hexagonal Hf4ZnSnN2 [P-6m2] by DFT (r2SCAN) => reflectance (450 nm) 51 %, reflectance (550 nm) 51 %, reflectance (633 nm) 55 %, reflectance (650 nm) 55 %
tetragonal ZnGa2Al [P4/mmm] by DFT (r2SCAN) => reflectance (450 nm) 92 %, reflectance (550 nm) 92 %, reflectance (633 nm) 90 %, reflectance (650 nm) 90 %
Sc2RhGe2 [P4/mbm] by DFT (r2SCAN) => reflectance (450 nm) 51 %, reflectance (550 nm) 45 %, reflectance (633 nm) 46 %, reflectance (650 nm) 46 %
Nb6CoAl [Pm-3] by DFT (r2SCAN) => reflectance (450 nm) 62 %, reflectance (550 nm) 64 %, reflectance (633 nm) 68 %, reflectance (650 nm) 68 %
monoclinic Sr2Tc2Si2C [C2/m] by DFT (r2SCAN) => reflectance (450 nm) 40 %, reflectance (550 nm) 44 %, reflectance (633 nm) 44 %, reflectance (650 nm) 44 %
tetragonal La2Pd3Ga4Al [P-4m2] by DFT (r2SCAN) => reflectance (450 nm) 48 %, reflectance (550 nm) 55 %, reflectance (633 nm) 59 %, reflectance (650 nm) 60 %
tetragonal Fe2AlB2 [P4/mbm] by DFT (r2SCAN) => reflectance (450 nm) 46 %, reflectance (550 nm) 46 %, reflectance (633 nm) 52 %, reflectance (650 nm) 53 %
monoclinic ordered TaW2.5Mo2.5 [C2/m] by DFT (r2SCAN) => reflectance (450 nm) 55 %, reflectance (550 nm) 56 %, reflectance (633 nm) 59 %, reflectance (650 nm) 59 %
tetragonal Nb5Ge2As [I4/mcm] by DFT (r2SCAN) => reflectance (450 nm) 48 %, reflectance (550 nm) 50 %, reflectance (633 nm) 52 %, reflectance (650 nm) 52 %
orthorhombic TiNb12Al3 [Pmmm] by DFT (r2SCAN) => reflectance (450 nm) 57 %, reflectance (550 nm) 60 %, reflectance (633 nm) 62 %, reflectance (650 nm) 63 %
Ag2Zn4Al3 [P3m1] by DFT (r2SCAN) => reflectance (450 nm) 87 %, reflectance (550 nm) 88 %, reflectance (633 nm) 88 %, reflectance (650 nm) 88 %
Y3Ga5 [Cmcm] by DFT (r2SCAN) => reflectance (450 nm) 49 %, reflectance (550 nm) 50 %, reflectance (633 nm) 52 %, reflectance (650 nm) 53 %
CaAu2 [P63/mmc] by DFT (r2SCAN) => reflectance (450 nm) 53 %, reflectance (550 nm) 53 %, reflectance (633 nm) 48 %, reflectance (650 nm) 47 %
tetragonal ScPd12In3 [P4/mmm] by DFT (r2SCAN) => reflectance (450 nm) 57 %, reflectance (550 nm) 67 %, reflectance (633 nm) 61 %, reflectance (650 nm) 60 %
Ti5GaSb2 [I4/mcm] by DFT (r2SCAN) => reflectance (450 nm) 42 %, reflectance (550 nm) 44 %, reflectance (633 nm) 47 %, reflectance (650 nm) 48 %
cubic Ni4AgIn [F-43m] by DFT (r2SCAN) => reflectance (450 nm) 53 %, reflectance (550 nm) 64 %, reflectance (633 nm) 66 %, reflectance (650 nm) 66 %
monoclinic La2Ir2Al3 [C2/m] by DFT (r2SCAN) => reflectance (450 nm) 46 %, reflectance (550 nm) 46 %, reflectance (633 nm) 52 %, reflectance (650 nm) 52 %
HfZrPd4Zn2 [P4/mmm] by DFT (r2SCAN) => reflectance (450 nm) 36 %, reflectance (550 nm) 34 %, reflectance (633 nm) 36 %, reflectance (650 nm) 39 %
trigonal La3MgIn2 [P-3m1] by DFT (r2SCAN) => reflectance (450 nm) 59 %, reflectance (550 nm) 59 %, reflectance (633 nm) 57 %, reflectance (650 nm) 56 %
InIr4Te8 [F-43m] by r²SCAN+rVV10 => reflectance (450 nm) 38 %, reflectance (550 nm) 38 %, reflectance (633 nm) 40 %, reflectance (650 nm) 39 %
orthorhombic TaPtGe [Pnma] by DFT (r2SCAN) => reflectance (450 nm) 46 %, reflectance (550 nm) 46 %, reflectance (633 nm) 48 %, reflectance (650 nm) 49 %
UGa3 [Pm-3m] by DFT (r2SCAN) => reflectance (450 nm) 65 %, reflectance (550 nm) 61 %, reflectance (633 nm) 58 %, reflectance (650 nm) 57 %
YZrNi4 [F-43m] by DFT (r2SCAN) => reflectance (450 nm) 54 %, reflectance (550 nm) 65 %, reflectance (633 nm) 70 %, reflectance (650 nm) 70 %
tetragonal Sr2Pd4Ge3As [P-4m2] by DFT (r2SCAN) => reflectance (450 nm) 38 %, reflectance (550 nm) 62 %, reflectance (633 nm) 68 %, reflectance (650 nm) 69 %